DFT results

r2SCAN+U run on monoclinic CuFe2(P2O7)2 (space group P21/c) finished: total magnetic moment per atom = 0.4 Bohr magnetons per atom
r²SCAN run on NaEuPd4 (space group F-43m) finished: total magnetic moment per atom = 1.1 Bohr magnetons per atom
r2SCAN+U run on tetragonal Pb2TiVO6 (space group I4mm) finished: total magnetic moment per atom = 0.0 Bohr magnetons per atom
r²SCAN run on V3Ir5 (space group Amm2) finished: total magnetic moment per atom = 0.0 Bohr magnetons per atom
r²SCAN run on Cs2CrPu3O12 (space group R-3m) finished: total magnetic moment per atom = 0.4 Bohr magnetons per atom
r2SCAN+U run on trigonal KSrPuCl6 (space group P-31c) finished: total magnetic moment per atom = 0.6 Bohr magnetons per atom
r²SCAN run on monoclinic HgCr(SeO4)2 (space group C2/m) finished: total magnetic moment per atom = 0.0 Bohr magnetons per atom
r2SCAN+U+rVV10 run on CsFeCl4 (space group Pnma) finished: total magnetic moment per atom = 0.0 Bohr magnetons per atom